Relaxed structures from a DFT study of the etch step (*N)2(*NH)SiF + HF(g) → (*N)(*NH)SiF2 + *NH (HF breaking the Si-N back bond (to *N)) on amorphous Si3N4 with 4.3 NH2 and 4.3 NH per nm²

They can include metastable forms, forms that only their symmetry keeps from distorting, and reference structures, such as a clean host or a free molecule. Many lattices were held, and may come from another functional. Learned potentials proposed many of the starting structures, and made any amorphous part.

A slab (2 F, 27 H, 45 N and 31 Si atoms), relaxed in r2SCAN+rVV10 with the first 39 atoms held:
105
Lattice="10.7284 0 0 0.5929 10.8538 0 0 0 22.5" pbc="T T F"
H 2.188 4.547 6
H 5.754 2.33 6.18
H 10.494 4.261 6.169
H 3.997 7.335 6.398
H 6.981 8.052 6.418
H 3.483 2.948 6.589
H 6.258 10.457 6.727
H 5.228 4.859 6.786
Si 1.007 4.577 6.898
H 1.956 8.568 7.009
H 10.335 1.802 7.179
N 3.734 6.919 7.282
Si 5.192 1.868 7.478
N 3.711 2.662 7.536
N 8.811 6.255 7.483
H 2.967 10.382 7.474
N 5.474 0.144 7.553
H 8.732 0.884 7.606
H 11.187 8.916 7.608
N 0.959 6.191 7.706
Si 7.428 7.49 7.714
N 8.138 0.096 7.828
Si 4.791 5.75 7.882
Si 2.231 7.385 7.867
N 10.335 8.554 8.019
N 1.193 3.546 8.275
Si 10.277 6.88 8.401
N 3.258 10.443 8.433
Si 10.619 2.415 8.501
N 6.178 6.616 8.522
Si 6.697 0.455 8.707
N 6.376 2.136 8.839
Si 2.889 3.427 8.774
Si 9.291 9.658 8.783
Si 8.696 4.95 8.914
N 7.897 8.588 8.904
N 9.094 3.269 8.985
N 3.942 4.813 9.137
N 2.371 7.853 9.543
Si 2.258 0.796 9.616
N 0.536 1.14 9.567
Si 3.485 9.258 9.627
Si 7.497 3.034 9.815
N 9.804 5.959 9.784
N 7.271 4.74 9.884
N 3.083 2.263 10.004
N 4.979 8.626 10.003
Si 6.638 8.914 10.043
Si 6.426 6.201 10.217
N 7.096 10.534 10.348
N 9.638 10.516 10.318
Si 3.918 5.095 10.826
N 3.421 10.558 10.801
Si 10.514 0.271 10.905
Si 1.959 7.067 11.103
N 7.042 7.586 11.096
N 5.012 6.281 11.246
N 2.292 5.344 11.266
N 7.77 2.445 11.423
Si 10.032 5.739 11.448
Si 8.423 10.323 11.519
Si 3.626 2.455 11.64
N 4.632 3.792 11.64
Si 4.697 7.941 11.62
N 0.955 9.683 11.614
N 10.531 4.106 11.812
N 11.103 7.055 11.755
N 3.029 7.995 12.143
N 4.717 1.27 12.267
N 10.454 1.36 12.274
Si 9.415 2.788 12.288
Si 4.354 10.69 12.254
Si 6.453 1.739 12.436
Si 1.455 4.266 12.399
Si 10.628 8.572 12.427
N 8.948 8.858 12.385
N 8.713 6.006 12.498
N 2.204 2.692 12.589
H 4.954 4.089 12.555
Si 7.914 7.492 12.553
N 5.264 9.281 12.581
Si 2.131 9.364 12.846
N 7.368 0.392 12.897
Si 1.242 1.398 13.235
H 8.6 5.292 13.219
N 2.928 10.835 13.308
H 5.667 9.114 13.498
F 6.269 2.756 13.678
H 7.771 10.69 13.72
N 8.943 3.298 13.863
N 1.608 4.99 13.947
N 0.849 8.81 13.879
N 7.028 7.603 14.034
H 1.321 5.953 14.053
H 8.19 2.832 14.347
H 6.539 6.773 14.348
H 4.721 1.109 14.357
H 9.744 3.386 14.48
H 0.944 8.163 14.649
N 0.737 1.828 14.827
H 1.352 4.432 14.751
H 7.534 8.001 14.815
F 4.987 0.617 15.109
H 10.659 1.306 15.153
H 1.473 1.736 15.521

A slab (2 F, 27 H, 45 N and 31 Si atoms), relaxed in r2SCAN+rVV10 with the first 39 atoms held:
105
Lattice="10.7284 0 0 0.5929 10.8538 0 0 0 22.5" pbc="T T F"
H 2.188 4.547 6
H 5.754 2.33 6.18
H 10.494 4.261 6.169
H 3.997 7.335 6.398
H 6.981 8.052 6.418
H 3.483 2.948 6.589
H 6.258 10.457 6.727
H 5.228 4.859 6.786
Si 1.007 4.577 6.898
H 1.956 8.568 7.009
H 10.335 1.802 7.179
N 3.734 6.919 7.282
Si 5.192 1.868 7.478
N 3.711 2.662 7.536
N 8.811 6.255 7.483
H 2.967 10.382 7.474
N 5.474 0.144 7.553
H 8.732 0.884 7.606
H 11.187 8.916 7.608
N 0.959 6.191 7.706
Si 7.428 7.49 7.714
N 8.138 0.096 7.828
Si 4.791 5.75 7.882
Si 2.231 7.385 7.867
N 10.335 8.554 8.019
N 1.193 3.546 8.275
Si 10.277 6.88 8.401
N 3.258 10.443 8.433
Si 10.619 2.415 8.501
N 6.178 6.616 8.522
Si 6.697 0.455 8.707
N 6.376 2.136 8.839
Si 2.889 3.427 8.774
Si 9.291 9.658 8.783
Si 8.696 4.95 8.914
N 7.897 8.588 8.904
N 9.094 3.269 8.985
N 3.942 4.813 9.137
N 2.371 7.853 9.543
Si 2.251 0.79 9.61
N 0.54 1.14 9.566
Si 3.49 9.256 9.628
N 9.8 5.965 9.784
Si 7.508 3.016 9.872
N 7.272 4.734 9.897
N 3.078 2.247 9.996
N 4.979 8.624 9.996
Si 6.638 8.916 10.039
Si 6.42 6.189 10.217
N 9.656 10.517 10.295
N 7.082 10.538 10.352
Si 3.897 5.109 10.813
N 3.453 10.577 10.806
Si 10.519 0.278 10.906
Si 1.959 7.079 11.102
N 7.003 7.591 11.109
N 5.003 6.274 11.246
N 2.281 5.359 11.264
Si 10.04 5.743 11.445
N 7.864 2.436 11.47
Si 8.433 10.356 11.477
Si 3.579 2.487 11.616
N 4.584 3.787 11.569
Si 4.718 7.937 11.615
N 0.963 9.688 11.613
N 11.106 7.064 11.748
N 10.552 4.118 11.81
N 3.037 8.006 12.141
N 10.487 1.365 12.276
Si 9.441 2.796 12.282
N 8.945 8.857 12.329
Si 4.316 10.66 12.291
H 5.071 4.048 12.414
Si 1.457 4.289 12.409
Si 10.617 8.578 12.403
N 4.65 1.325 12.474
N 8.727 6.018 12.502
Si 7.921 7.499 12.537
N 2.198 2.705 12.608
N 5.258 9.286 12.593
N 7.524 0.392 12.882
Si 6.635 1.842 12.869
Si 2.114 9.349 12.86
Si 1.235 1.4 13.244
H 8.595 5.297 13.213
F 6.419 3.417 13.285
N 2.911 10.821 13.336
H 5.802 9.128 13.439
H 4.424 1.56 13.454
H 8.041 10.666 13.707
N 9.039 3.293 13.895
N 0.821 8.803 13.874
N 1.622 5.01 13.957
N 7.044 7.648 14.027
H 1.317 5.967 14.065
H 6.483 6.85 14.305
H 8.269 2.926 14.439
F 6.189 1.528 14.478
H 9.866 3.308 14.487
H 0.899 8.144 14.635
N 0.761 1.828 14.849
H 1.367 4.449 14.76
H 7.617 7.923 14.816
H 10.694 1.299 15.191
H 1.51 1.744 15.528

A slab (2 F, 27 H, 45 N and 31 Si atoms), relaxed in r2SCAN+rVV10 with the first 39 atoms held:
105
Lattice="10.7284 0 0 0.5929 10.8538 0 0 0 22.5" pbc="T T F"
H 2.188 4.547 6
H 5.754 2.33 6.18
H 10.494 4.261 6.169
H 3.997 7.335 6.398
H 6.981 8.052 6.418
H 3.483 2.948 6.589
H 6.258 10.457 6.727
H 5.228 4.859 6.786
Si 1.007 4.577 6.898
H 1.956 8.568 7.009
H 10.335 1.802 7.179
N 3.734 6.919 7.282
Si 5.192 1.868 7.478
N 3.711 2.662 7.536
N 8.811 6.255 7.483
H 2.967 10.382 7.474
N 5.474 0.144 7.553
H 8.732 0.884 7.606
H 11.187 8.916 7.608
N 0.959 6.191 7.706
Si 7.428 7.49 7.714
N 8.138 0.096 7.828
Si 4.791 5.75 7.882
Si 2.231 7.385 7.867
N 10.335 8.554 8.019
N 1.193 3.546 8.275
Si 10.277 6.88 8.401
N 3.258 10.443 8.433
Si 10.619 2.415 8.501
N 6.178 6.616 8.522
Si 6.697 0.455 8.707
N 6.376 2.136 8.839
Si 2.889 3.427 8.774
Si 9.291 9.658 8.783
Si 8.696 4.95 8.914
N 7.897 8.588 8.904
N 9.094 3.269 8.985
N 3.942 4.813 9.137
N 2.371 7.853 9.543
N 0.527 1.109 9.522
Si 2.244 0.789 9.61
Si 3.476 9.26 9.63
Si 7.527 3.018 9.848
N 9.811 5.95 9.778
N 7.274 4.736 9.906
N 3.04 2.257 10.013
N 4.968 8.633 10.016
Si 6.636 8.923 10.046
Si 6.417 6.198 10.211
N 7.086 10.541 10.345
N 9.644 10.521 10.31
Si 3.923 5.085 10.83
N 3.357 10.543 10.818
Si 10.549 0.229 10.873
Si 1.943 7.081 11.105
N 7.024 7.585 11.088
N 2.311 5.369 11.298
N 5.012 6.272 11.253
N 8.091 2.518 11.411
Si 10.03 5.773 11.441
Si 8.404 10.431 11.501
Si 3.598 2.445 11.643
N 4.599 3.76 11.594
Si 4.678 7.929 11.626
N 0.923 9.651 11.635
N 10.603 4.18 11.834
N 11.078 7.074 11.751
Si 9.672 2.769 12.083
N 10.634 1.357 12.198
N 3.002 7.984 12.165
N 4.51 1.206 12.348
Si 4.239 10.628 12.305
H 5.202 3.976 12.375
Si 1.496 4.314 12.448
Si 10.562 8.582 12.426
N 8.892 8.907 12.384
N 8.751 6.054 12.539
Si 7.889 7.534 12.536
N 5.216 9.255 12.608
N 2.221 2.755 12.657
H 8.155 5.269 12.787
N 7.566 0.538 12.885
Si 2.06 9.311 12.89
Si 7.373 2.24 13.106
F 6.775 3.821 13.114
Si 1.309 1.397 13.276
H 4.843 1.464 13.276
N 2.848 10.759 13.387
H 5.687 9.091 13.493
H 7.994 10.814 13.701
N 8.973 2.799 13.788
N 0.763 8.765 13.9
N 6.97 7.585 14.011
N 1.378 4.948 14.057
H 0.913 5.847 14.118
H 8.936 3.723 14.213
H 6.413 6.76 14.208
F 6.419 2 14.445
H 9.555 2.194 14.39
H 2.263 5.014 14.549
H 0.833 8.089 14.646
H 7.537 7.78 14.829
N 0.736 1.782 14.863
H 1.004 2.702 15.198
H 0.918 1.08 15.568

A slab (2 F, 27 H, 45 N and 31 Si atoms), relaxed in r2SCAN+rVV10 with the first 39 atoms held:
105
Lattice="10.7284 0 0 0.5929 10.8538 0 0 0 22.5" pbc="T T F"
H 2.188 4.547 6
H 5.754 2.33 6.18
H 10.494 4.261 6.169
H 3.997 7.335 6.398
H 6.981 8.052 6.418
H 3.483 2.948 6.589
H 6.258 10.457 6.727
H 5.228 4.859 6.786
Si 1.007 4.577 6.898
H 1.956 8.568 7.009
H 10.335 1.802 7.179
N 3.734 6.919 7.282
Si 5.192 1.868 7.478
N 3.711 2.662 7.536
N 8.811 6.255 7.483
H 2.967 10.382 7.474
N 5.474 0.144 7.553
H 8.732 0.884 7.606
H 11.187 8.916 7.608
N 0.959 6.191 7.706
Si 7.428 7.49 7.714
N 8.138 0.096 7.828
Si 4.791 5.75 7.882
Si 2.231 7.385 7.867
N 10.335 8.554 8.019
N 1.193 3.546 8.275
Si 10.277 6.88 8.401
N 3.258 10.443 8.433
Si 10.619 2.415 8.501
N 6.178 6.616 8.522
Si 6.697 0.455 8.707
N 6.376 2.136 8.839
Si 2.889 3.427 8.774
Si 9.291 9.658 8.783
Si 8.696 4.95 8.914
N 7.897 8.588 8.904
N 9.094 3.269 8.985
N 3.942 4.813 9.137
N 2.371 7.853 9.543
Si 2.259 0.794 9.618
N 0.538 1.143 9.571
Si 3.484 9.259 9.628
Si 7.496 3.033 9.82
N 9.802 5.96 9.784
N 7.272 4.74 9.888
N 3.09 2.259 9.996
N 4.978 8.623 9.996
Si 6.636 8.915 10.041
Si 6.424 6.201 10.217
N 7.095 10.534 10.349
N 9.639 10.519 10.316
Si 3.918 5.093 10.825
N 3.428 10.559 10.804
Si 10.515 0.272 10.908
Si 1.961 7.064 11.099
N 7.035 7.589 11.099
N 5.011 6.28 11.248
N 2.291 5.34 11.257
N 7.763 2.444 11.43
Si 10.035 5.738 11.448
Si 8.426 10.32 11.514
Si 3.626 2.453 11.628
N 4.633 3.79 11.64
Si 4.694 7.942 11.614
N 0.957 9.681 11.609
N 10.529 4.103 11.808
N 11.107 7.051 11.752
N 3.028 7.994 12.139
N 4.709 1.275 12.282
N 10.451 1.356 12.282
Si 9.415 2.787 12.293
Si 4.351 10.691 12.268
Si 6.448 1.731 12.448
Si 1.456 4.261 12.393
Si 10.632 8.568 12.419
N 8.954 8.854 12.375
N 8.723 6.013 12.505
Si 7.917 7.494 12.547
N 2.2 2.687 12.568
H 4.943 4.088 12.559
N 5.257 9.278 12.584
Si 2.129 9.362 12.844
N 7.363 0.378 12.894
Si 1.244 1.401 13.24
H 8.591 5.29 13.214
N 2.922 10.829 13.31
H 5.746 9.106 13.459
F 6.275 2.731 13.703
H 7.833 10.679 13.731
N 8.946 3.304 13.865
N 1.62 4.978 13.939
N 0.847 8.804 13.873
N 7.027 7.63 14.03
H 1.327 5.936 14.07
H 4.219 1.814 14.324
H 6.423 6.851 14.272
H 8.187 2.852 14.352
H 9.751 3.386 14.48
H 0.941 8.156 14.642
H 1.426 4.405 14.749
N 0.773 1.864 14.829
H 7.603 7.843 14.836
H 10.737 1.322 15.216
F 3.942 1.907 15.214
H 1.558 1.833 15.474

A slab (2 F, 27 H, 45 N and 31 Si atoms), relaxed in r2SCAN+rVV10 with the first 39 atoms held:
105
Lattice="10.7284 0 0 0.5929 10.8538 0 0 0 22.5" pbc="T T F"
H 2.188 4.547 6
H 5.754 2.33 6.18
H 10.494 4.261 6.169
H 3.997 7.335 6.398
H 6.981 8.052 6.418
H 3.483 2.948 6.589
H 6.258 10.457 6.727
H 5.228 4.859 6.786
Si 1.007 4.577 6.898
H 1.956 8.568 7.009
H 10.335 1.802 7.179
N 3.734 6.919 7.282
Si 5.192 1.868 7.478
N 3.711 2.662 7.536
N 8.811 6.255 7.483
H 2.967 10.382 7.474
N 5.474 0.144 7.553
H 8.732 0.884 7.606
H 11.187 8.916 7.608
N 0.959 6.191 7.706
Si 7.428 7.49 7.714
N 8.138 0.096 7.828
Si 4.791 5.75 7.882
Si 2.231 7.385 7.867
N 10.335 8.554 8.019
N 1.193 3.546 8.275
Si 10.277 6.88 8.401
N 3.258 10.443 8.433
Si 10.619 2.415 8.501
N 6.178 6.616 8.522
Si 6.697 0.455 8.707
N 6.376 2.136 8.839
Si 2.889 3.427 8.774
Si 9.291 9.658 8.783
Si 8.696 4.95 8.914
N 7.897 8.588 8.904
N 9.094 3.269 8.985
N 3.942 4.813 9.137
N 2.371 7.853 9.543
Si 2.257 0.795 9.616
N 0.536 1.14 9.567
Si 3.484 9.258 9.628
Si 7.496 3.035 9.815
N 9.804 5.959 9.784
N 7.271 4.74 9.884
N 3.082 2.263 10.003
N 4.979 8.626 10.003
Si 6.638 8.913 10.043
Si 6.426 6.202 10.217
N 7.096 10.534 10.348
N 9.638 10.515 10.318
Si 3.919 5.094 10.825
N 3.419 10.557 10.802
Si 10.514 0.27 10.905
Si 1.96 7.067 11.103
N 7.042 7.586 11.097
N 5.012 6.281 11.247
N 2.293 5.343 11.265
N 7.769 2.447 11.423
Si 10.033 5.74 11.448
Si 8.424 10.322 11.519
Si 3.626 2.455 11.638
N 4.632 3.791 11.639
Si 4.696 7.941 11.62
N 0.956 9.683 11.615
N 10.531 4.105 11.81
N 11.104 7.055 11.754
N 3.028 7.995 12.143
N 4.716 1.268 12.264
N 10.453 1.36 12.273
Si 9.414 2.789 12.286
Si 4.354 10.69 12.255
Si 6.451 1.738 12.435
Si 1.455 4.266 12.397
Si 10.628 8.572 12.426
N 8.949 8.857 12.385
N 8.716 6.007 12.498
N 2.203 2.692 12.587
H 4.953 4.089 12.555
Si 7.915 7.492 12.553
N 5.263 9.28 12.581
Si 2.131 9.364 12.847
N 7.367 0.391 12.894
Si 1.241 1.399 13.233
H 8.598 5.291 13.217
N 2.927 10.836 13.309
H 5.673 9.113 13.496
F 6.263 2.751 13.68
H 7.775 10.694 13.722
N 8.94 3.3 13.86
N 1.605 4.988 13.947
N 0.849 8.808 13.878
N 7.03 7.605 14.035
H 1.312 5.949 14.054
H 8.182 2.84 14.343
H 6.534 6.78 14.348
H 4.737 1.092 14.373
H 9.739 3.39 14.479
H 1.348 4.427 14.748
H 0.941 8.164 14.65
N 0.734 1.836 14.823
H 7.54 7.998 14.816
F 5.016 0.576 15.103
H 10.654 1.318 15.149
H 1.468 1.745 15.519

A slab (2 F, 27 H, 45 N and 31 Si atoms), relaxed in r2SCAN+rVV10 with the first 39 atoms held:
105
Lattice="10.7284 0 0 0.5929 10.8538 0 0 0 22.5" pbc="T T F"
H 2.188 4.547 6
H 5.754 2.33 6.18
H 10.494 4.261 6.169
H 3.997 7.335 6.398
H 6.981 8.052 6.418
H 3.483 2.948 6.589
H 6.258 10.457 6.727
H 5.228 4.859 6.786
Si 1.007 4.577 6.898
H 1.956 8.568 7.009
H 10.335 1.802 7.179
N 3.734 6.919 7.282
Si 5.192 1.868 7.478
N 3.711 2.662 7.536
N 8.811 6.255 7.483
H 2.967 10.382 7.474
N 5.474 0.144 7.553
H 8.732 0.884 7.606
H 11.187 8.916 7.608
N 0.959 6.191 7.706
Si 7.428 7.49 7.714
N 8.138 0.096 7.828
Si 4.791 5.75 7.882
Si 2.231 7.385 7.867
N 10.335 8.554 8.019
N 1.193 3.546 8.275
Si 10.277 6.88 8.401
N 3.258 10.443 8.433
Si 10.619 2.415 8.501
N 6.178 6.616 8.522
Si 6.697 0.455 8.707
N 6.376 2.136 8.839
Si 2.889 3.427 8.774
Si 9.291 9.658 8.783
Si 8.696 4.95 8.914
N 7.897 8.588 8.904
N 9.094 3.269 8.985
N 3.942 4.813 9.137
N 2.371 7.853 9.543
Si 2.263 0.798 9.614
N 0.541 1.141 9.561
Si 3.481 9.26 9.632
Si 7.496 3.035 9.817
N 9.804 5.955 9.79
N 7.27 4.74 9.882
N 3.079 2.268 10.003
N 4.979 8.641 10.016
Si 6.639 8.914 10.039
Si 6.424 6.202 10.218
N 7.099 10.533 10.342
N 9.641 10.532 10.31
Si 3.913 5.095 10.826
N 3.411 10.56 10.805
Si 10.526 0.263 10.891
Si 1.955 7.068 11.105
N 7.036 7.591 11.091
N 5.004 6.285 11.233
N 2.282 5.341 11.268
N 7.771 2.452 11.432
Si 10.013 5.748 11.461
Si 8.423 10.343 11.506
Si 3.634 2.459 11.634
N 4.63 3.801 11.65
Si 4.705 7.939 11.626
N 0.958 9.673 11.597
N 11.097 7.055 11.764
N 10.498 4.114 11.871
N 3.03 7.99 12.147
N 4.726 1.264 12.207
N 10.472 1.347 12.265
Si 9.414 2.758 12.273
Si 4.364 10.698 12.252
Si 6.423 1.748 12.449
Si 1.452 4.271 12.412
Si 10.617 8.581 12.419
N 8.939 8.881 12.364
N 8.681 6.024 12.49
N 2.203 2.697 12.583
H 4.946 4.102 12.568
Si 7.894 7.521 12.559
N 5.275 9.28 12.599
Si 2.131 9.361 12.834
N 7.368 0.407 12.896
Si 1.265 1.391 13.221
N 2.937 10.823 13.309
H 8.679 5.507 13.363
H 5.493 9.058 13.565
F 6.265 2.75 13.69
H 7.742 10.657 13.678
N 1.615 5.009 13.95
N 0.838 8.831 13.87
N 8.966 3.01 13.962
H 1.401 5.994 14.024
N 7.036 7.559 14.05
H 8.415 2.22 14.29
H 9.845 2.961 14.492
H 7.008 6.662 14.531
H 8.26 4.12 14.572
H 0.914 8.194 14.651
H 7.332 8.265 14.711
N 0.781 1.823 14.829
H 1.302 4.504 14.768
F 7.855 4.929 15.066
H 0.19 1.118 15.263
H 1.58 1.959 15.44

A slab (2 F, 27 H, 45 N and 31 Si atoms), relaxed in r2SCAN+rVV10 with the first 39 atoms held:
105
Lattice="10.7284 0 0 0.5929 10.8538 0 0 0 22.5" pbc="T T F"
H 2.188 4.547 6
H 5.754 2.33 6.18
H 10.494 4.261 6.169
H 3.997 7.335 6.398
H 6.981 8.052 6.418
H 3.483 2.948 6.589
H 6.258 10.457 6.727
H 5.228 4.859 6.786
Si 1.007 4.577 6.898
H 1.956 8.568 7.009
H 10.335 1.802 7.179
N 3.734 6.919 7.282
Si 5.192 1.868 7.478
N 3.711 2.662 7.536
N 8.811 6.255 7.483
H 2.967 10.382 7.474
N 5.474 0.144 7.553
H 8.732 0.884 7.606
H 11.187 8.916 7.608
N 0.959 6.191 7.706
Si 7.428 7.49 7.714
N 8.138 0.096 7.828
Si 4.791 5.75 7.882
Si 2.231 7.385 7.867
N 10.335 8.554 8.019
N 1.193 3.546 8.275
Si 10.277 6.88 8.401
N 3.258 10.443 8.433
Si 10.619 2.415 8.501
N 6.178 6.616 8.522
Si 6.697 0.455 8.707
N 6.376 2.136 8.839
Si 2.889 3.427 8.774
Si 9.291 9.658 8.783
Si 8.696 4.95 8.914
N 7.897 8.588 8.904
N 9.094 3.269 8.985
N 3.942 4.813 9.137
N 2.371 7.853 9.543
Si 2.27 0.797 9.615
N 0.549 1.145 9.558
Si 3.48 9.26 9.631
Si 7.495 3.038 9.819
N 9.799 5.953 9.785
N 7.27 4.742 9.883
N 3.092 2.264 9.995
N 4.978 8.63 9.993
Si 6.635 8.922 10.037
Si 6.422 6.203 10.219
N 7.106 10.538 10.342
N 9.649 10.542 10.304
Si 3.921 5.087 10.828
N 3.426 10.561 10.807
Si 10.535 0.271 10.89
Si 1.964 7.059 11.11
N 7.017 7.601 11.102
N 5.007 6.281 11.243
N 2.306 5.331 11.31
N 7.774 2.462 11.442
Si 10.005 5.76 11.455
Si 8.438 10.339 11.502
Si 3.642 2.455 11.624
N 4.66 3.785 11.625
Si 4.707 7.945 11.612
N 0.967 9.686 11.599
N 11.099 7.06 11.726
N 10.486 4.121 11.864
N 3.037 7.994 12.139
N 4.73 1.264 12.22
N 10.488 1.361 12.259
Si 9.426 2.754 12.258
N 8.963 8.879 12.346
Si 4.364 10.696 12.268
Si 6.429 1.728 12.446
Si 1.419 4.267 12.429
Si 10.637 8.575 12.403
H 5 4.08 12.534
N 8.677 6.022 12.492
Si 7.919 7.526 12.537
N 2.217 2.709 12.565
N 5.259 9.279 12.59
Si 2.132 9.357 12.838
N 7.376 0.395 12.892
Si 1.289 1.406 13.241
N 2.928 10.826 13.317
H 8.898 5.683 13.453
H 5.771 9.103 13.454
F 6.29 2.741 13.7
H 7.814 10.664 13.702
N 0.852 8.789 13.861
N 9.049 2.982 14.005
N 1.322 4.885 14.016
N 7.082 7.704 14.049
H 8.134 2.651 14.293
H 6.558 6.886 14.344
H 9.178 4.047 14.431
H 0.438 5.202 14.418
H 9.781 2.433 14.511
H 2.132 5.275 14.475
H 0.953 8.056 14.552
N 0.788 1.82 14.843
H 7.729 7.916 14.803
F 9.388 5.229 14.935
H 1.203 2.678 15.194
H 0.865 1.077 15.526
